Q: What does r2SCAN+rVV10 give for Na3TlSe (I4/mmm)?
A: The net magnetization is 0.00 μB/atom.

Task: estimate the linear response in PBEsol result for LiZrSiAs (P4/nmm).
Answer: electron-phonon coupling constant λ 0.19